- Mo$_2$Fe in P$\bar{3}$m1, P$\bar{3}$m1-ordered, unlike-pair fraction 42%: PET-OMat-S (machine-learned potential) energy relative to the P$\bar{3}$m1 ordering with 50% unlike pairs -24.92 meV/atom